- FeIr₃ (P4/mmm, No. 123), Be_Fe center, 1 in 8: MACE-MPA-0 (machine-learned potential) substitutional energy 0.18 eV
- CuInNi₂ (I4̄m2, No. 119), neutral V_In center, 32-atom cell, from the pure elements: r²SCAN formation energy E_f 2.29 eV
- AuIn₃Ni₂Y₃(101̄0) (P6̄2m, No. 189), 13.0 Å film: GGA-PBEsol computed electronic band gap 0.00 eV
- FeIrV₆ (Pm3̄, No. 200), Mn_Fe center, 1 in 4: HSE electronic density of states near the Fermi level (within about 0.4 eV) 0.498 states/eV per atom
- Br₃CsPd(010) (C2/m, No. 12), 21.4 Å film: HSE12+SOC computed electronic band gap 3.17 eV
- PRbZn(112̄0) (P6̄m2, No. 187), 12.2 Å film: SG4 (remark: doubtful: it includes the strain energy of another functional's geometry) E_surf 0.43 J/m^2
- Al₂CMo₃ (P4₁32, No. 213), Ge_C center, 1 in 4: r2SCAN+D3(BJ) substitutional energy 2.14 eV
- C₂Nb₄SnZn(112̄0) (P6̄m2, No. 187), 6.3 Å film: GGA-PBEsol E_vac − EF 3.73 eV
- ordered Mg₀.₄Zn₀.₆S₀.₂Se₀.₈ (R3m, No. 160): EV93 average electron effective mass 0.21 m0
- MgNiSi (Pnma, No. 62): GGA-PBEsol electronic density of states near the Fermi level (within about 0.4 eV) 0.362 states/eV per atom
- CrInO₃(101̄1) (R3̄, No. 148), 8.6 Å film: r2SCAN+rVV10 ionization potential (IP) 5.35 eV
- Cd4Hg2S5Te (C222): r²SCAN unit-cell parameter a 6.027 Å, cell length b 17.89 Å, c 6.022 Å
- BaMg₆Zn₄ (P6̄m2, No. 187), Sn_Zn center (8-fold site), 1 in 12: rVV10 (remark: doubtful: it includes the strain energy of another functional's geometry) substitutional energy -0.35 eV
- NSb₂Sr₄(100) (I4/mmm, No. 139), 5.0 Å film: GGA-PBEsol (remark: doubtful) electronic density of states near the Fermi level (within about 0.2 eV) 0.938 states/eV per atom
- Ga₅InS₄Se₂ (Cm, No. 8), sheet, 2 layers: r2SCAN+D3(BJ) average electron effective mass 0.21 m0
- AlCoHfRu (F4̄3m, No. 216): HSE (remark: doubtful: it includes the strain energy of another functional's geometry) heat of formation -0.73 eV atom⁻¹
- Mg8La (I4/mmm), (110) surface, 13.6 Å film: mBEEF (remark: doubtful: it includes the strain energy of another functional's geometry) E_surf 0.80 J/m^2
- AgCl₃Cs₂ (Pnma, No. 62), neutral V_Cl center (site 1 of 3), 48-atom cell: BEEF-vdW net spin magnetisation per cell 1.007 μ_B, largest local magnetic moment (spin contribution) 0.226 μ_B
- LaBi2Sb2 (Cmcm): HLE17 computed electronic band gap 0.00 eV
- CoNi₂Pt(100) (I4/mmm, No. 139), 7.2 Å film: EAM (force field) E_surf 2.35 J/m^2
- AuBiCa(110) (F4̄3m, No. 216), 14.5 Å film: LDA electronic density of states near the Fermi level (within about 0.2 eV) 0.129 states/eV per atom
- Ru₄Si₃V (P4/mmm, No. 123): GGA-PBEsol electronic density of states near the Fermi level (within about 0.4 eV) 0.536 states/eV per atom, spin polarization around the Fermi energy 51.56 %, largest local magnetic moment (spin contribution) 0.890 μ_B
- Hägg carbide (C₂Fe₅): PBEsol+DMFT highest long-lived on-site d-electron moment in the paramagnetic (PM) phase 1.034 μ_B, largest instantaneous d-electron local moment 2.035 μ_B, quasi-particle mass in units of the bare band mass 2.013
- F₄MnZn (P2₁/c, No. 14): r²SCAN (remark: not the ground state; doubtful) hole effective mass (harmonic mean over directions) 2.470 m0